Computed values

HSE predicts that triclinic Cs₂Ti₂TeSe₃ [P1, #1] has a K0 of 12 GPa.
rVV10 predicts that monoclinic Ta₃Te₂Se₄ [Cm, #8] has a K0 of 39 GPa.
r²SCAN predicts that orthorhombic Sr₃Sn₅ [Cmcm, #63] has a K0 of 36 GPa.
r²SCAN gives monoclinic BaYCuSe₃ [P2₁/m, #11] a K0 of 48 GPa.
GGA-PBEsol predicts that AlGa3O4 [C2] has a K0 of 100 GPa.
PET-OMat-S (machine-learned potential) predicts that monoclinic Fe₂Pt₅Ni₃ [C2/m, #12] has a K0 of 203 GPa.
PET-OMat-S (machine-learned potential) gives Ta4Ru5Zn [P4/mmm] a K0 of 221 GPa.
EAM (force field) gives tetragonal FePt₂Ni [I4̄m2, #119] a K0 of 217 GPa.
PET-MAD-S 1.6 (machine-learned potential) gives tetragonal ScZr₂Zn₃ [P4/mmm, #123] a K0 of 92 GPa.
GGA-PBEsol gives cubic TiIrCuAl [F4̄3m, #216] a K0 of 195 GPa.
r²SCAN gives PdRhNi2AsP [P4mm] a K0 of 191 GPa.
PET-OMat-S (machine-learned potential) predicts that monoclinic Hf₃Ni₂Ge₄ [C2/m, #12] has a K0 of 140 GPa.
GGA-PBEsol predicts that cubic ordered PuAs₀.₇₅P₀.₂₅ [Pm3̄m, #221] has a K0 of 84 GPa.
rVV10 gives triclinic Ni₂Nb₄S₈Te₃Se [P1, #1] a K0 of 39 GPa.
PET-MAD-S 1.6 (machine-learned potential) gives tetragonal HfZrSn₂S₈ [I4̄m2, #119] (remark: doubtful: the cell is unstable against strain in DFT) a K0 of 84 GPa.
DFT-LDA gives orthorhombic Ga₅AlP₅Sb [Pmm2, #25] a K0 of 82 GPa.